Computed values

DFT-r2SCAN gives Rb₂KCrH₆ (Fm3̄m) a highest nuclear quadrupole resonance frequency of hydrogen of 0.038 MHz.

r2SCAN+rVV10 gives BaSrPdAl (R3m) an E_f of -0.4 eV per atom.